r2SCAN meta-GGA predicts that a Ca2Cu4Mg(101) slab (I4/mcm, no. 140) (slab thickness = 15.0 Å) has a density of states within about 0.2 eV of the Fermi level of 0.438 states/eV per atom.